Computed values

| Crystal | Space group | Case | Functional | Result |
|---|---|---|---|---|
| CsLiPbSe2 | C2/m, monoclinic | (010) face, 9.0 Å thin film | HSE03+SOC | electron affinity 1.7 eV |
| CdHgZnTe3 | P3m1, trigonal | - | HSE | theoretical largest Eg near the Fermi energy 0.917 eV; theoretical occupied-unoccupied gap 0.917 eV |